Simulation summary

formula & space group & system & theory & result \\
\hline
In3Ga4P4As3 & R3m & - & PET-MAD-S 1.6 (machine-learned potential) & volume 23.6 Å³ per atom \\
ZrAgSn & I4mm & on the lattice of ZrAgAl & OFR2 & density of states within about 0.2 eV of the Fermi level 0.512 states/eV per atom; mean Fermi velocity 4.914 10⁵ m/s \\
kesterite Cu2CdGeSe4 & I-4 & - & DFT (r2SCAN) & lowest optical phonon at the zone centre (negative if imaginary) 52.69 cm⁻¹ \\
BeHg2Zn2Se5 & I-4m2 & - & DFT-PBEsol & calculated band gap 0.38 eV \\
Bi3AsSe6 & R3m & -1% biaxial strain in the (0001) plane & r2SCAN+D3(BJ) & lattice constant a 4.007 Å; lattice constant c 58.48 Å; density 7.202 g/cm³; mean distance to the nearest neighbour 2.821 Å; shortest distance from As to its first shell of neighbours 2.673 Å; longest distance from As to its first shell of neighbours 2.854 Å \\
LiYSe2 & P4/mmm & - & DFT (r2SCAN) & density 4.574 g/cm³; mean distance to the nearest neighbour 2.771 Å; lattice constant a 4.078 Å; lattice constant c 5.542 Å; mean distance from the Se site to its 6 nearest neighbours 2.846 Å \\
CaZrSiGeO7 & P1 & - & DSH & calculated band gap 8.24 eV \\
TiNbSe4 & P2/m & - & rVV10 & formation energy -0.92 eV per atom \\